First-principles data

[ωB97X-D3(BJ)] gaseous SiH2(thf)⁺, doublet, cation of: dihydrido(tetrahydrofuran)silicon: Hirshfeld charge on the Si atom = 0.45 e, Hirshfeld charge on each lone H on the central Si = -0.03 e, Hirshfeld charge on the tetrahydrofuran ligand = 0.60 e, Hirshfeld spin population on the Si atom = 0.79, Hirshfeld spin population on each lone H on the central Si = 0.06, Hirshfeld spin population on the tetrahydrofuran ligand = 0.08
[ωB97X-D3(BJ)] gaseous SiPh(OMe)2⁺, singlet, cation of: dimethoxo(phenyl)silicon: Hirshfeld charge on the Si atom = 0.73 e, Hirshfeld charge on the phenyl ligand = 0.21 e, Hirshfeld charge on each methoxo ligand = 0.03 e
[ωB97X-D3(BJ)] gaseous SiH(NH2)⁻, doublet, anion of: amidohydridosilicon (remark: more diffuse functions might bind the anion more; the ion is at best metastable): Hirshfeld charge on the Si atom = -0.55 e, Hirshfeld charge on the lone H on the central Si = -0.18 e, Hirshfeld charge on the amido ligand = -0.28 e, Hirshfeld spin population on the Si atom = 0.85, Hirshfeld spin population on the lone H on the central Si = 0.04, Hirshfeld spin population on the amido ligand = 0.11
[ωB97X-D3(BJ)] gaseous SiF(SH)⁻, doublet, anion of: fluoro(sulfanyl)silicon: Hirshfeld charge on the Si atom = -0.33 e, Hirshfeld charge on the F atom = -0.31 e, Hirshfeld charge on the sulfanyl ligand = -0.36 e, Hirshfeld spin population on the Si atom = 0.83, Hirshfeld spin population on the F atom = 0.06, Hirshfeld spin population on the sulfanyl ligand = 0.11
[ωB97X-D3(BJ)] gaseous SiCl(NH2)3⁺, doublet, cation of: triaminochlorosilane: Hirshfeld charge on the Si atom = 0.53 e, Hirshfeld charge on the Cl atom = -0.02 e, least positive Hirshfeld charge on one amido ligand = 0.03 e, most positive Hirshfeld charge on one amido ligand = 0.23 e, Hirshfeld spin population on the Si atom = 0.02, Hirshfeld spin population on the Cl atom = 0.00
[ωB97X-D3(BJ)] gaseous SiMe(NH2), name: amido(methyl)silicon: Hirshfeld charge on the Si atom = 0.18 e, Hirshfeld charge on the methyl ligand = -0.12 e, Hirshfeld charge on the amido ligand = -0.06 e
[ωB97X-D3(BJ)] gaseous SiF2(NHMe)⁻, singlet, anion of: difluoro(methylamido)silicon: Hirshfeld charge on the Si atom = -0.08 e, least positive Hirshfeld charge on one F atom = -0.31 e, most positive Hirshfeld charge on one F atom = -0.30 e, Hirshfeld charge on the methylamido ligand = -0.31 e
[ωB97X-D3(BJ)] gaseous SiMe2(SMe)⁺, singlet, cation of: (methanethiolato)dimethylsilicon: Hirshfeld charge on the Si atom = 0.58 e, Hirshfeld charge on each methyl ligand = 0.10 e, Hirshfeld charge on the methanethiolato ligand = 0.23 e